Within r2SCAN, selenium-site arsenic (next to 1 Ca, 4 Mg and 1 Mn) in CaMg₂MnSe₄ (No. 69) (1 in every 16 substituted) is found to have an energy of substitution of 2.24 eV. Iron-site antimony in tetragonal Fe₂B (1 in every 16 substituted) was studied in r2SCAN (remark: doubtful: two programs disagree under PBEsol), where its energy of substitution equals 3.54 eV. Tin-site indium in Heusler ZrRu₂Sn (1 in every 8 substituted) was studied in PBEsol, where its energy of substitution equals 0.63 eV. Within PET-OMat-S (machine-learned potential), nitrogen-site phosphorus in ZnGaNO (No. 29) (1 in every 8 substituted) is found to have an energy of substitution of 1.46 eV. Carbon-site chlorine in antifluorite Mg₂C (1 in every 16 substituted) was studied in r2SCAN (remark: doubtful), where its energy of substitution equals 1.91 eV. Within PET-OMat-S (machine-learned potential), tungsten-site molybdenum in WAl₃ (No. 25) (1 in every 8 substituted) is found to have an energy of substitution of -0.38 eV. Within PBEsol, palladium-site platinum (site 4 of 5) in TaFePd₁₄ (No. 123) (1 in every 28 substituted) is found to have an energy of substitution of -0.21 eV. Within HSE06, gallium-site zinc in chalcopyrite CuGaTe₂ (1 in every 8 substituted) is found to have an energy of substitution of 0.43 eV. Within PBEsol, germanium-site cadmium in MgGeP₂ (No. 122) (1 in every 8 substituted) is found to have an energy of substitution of 2.04 eV. Hafnium-site zirconium in Ti₃HfCN₃ (No. 221) (1 in every 4 substituted) was studied in mBEEF (remark: doubtful: it includes the strain energy of another functional's geometry), where its energy of substitution equals 0.24 eV. Within LDA, oxygen-site sulfur in Li₂O (No. 136) (1 in every 8 substituted) is found to have an energy of substitution of 2.90 eV. Tin-site indium in Mg₉GaSn₂ (No. 123) (1 in every 8 substituted) was studied in OFR2 (remark: doubtful: it includes the strain energy of another functional's geometry), where its energy of substitution equals 0.22 eV. Chromium-site copper in NbCrN (No. 129) (1 in every 8 substituted) was studied in r2SCAN+rVV10, where its energy of substitution equals 1.49 eV. Silicon-site manganese (next to 2 Si and 6 Zr) in ZrSi₂ (No. 63) (1 in every 36 substituted) was studied in AM05 (remark: doubtful: it includes the strain energy of another functional's geometry), where its energy of substitution equals 1.52 eV. Within SCAN, In substituting for Sb (site 1 of 2) in Ca8BiSb5 (I-4) (1 in 10) (remark: doubtful: it includes the strain energy of another functional's geometry) is found to have an energy of substitution of 0.83 eV. Niobium-site hafnium in Ta₂NbMo₅ (No. 139) (1 in every 4 substituted) was studied in HSE06, where its energy of substitution equals 0.69 eV.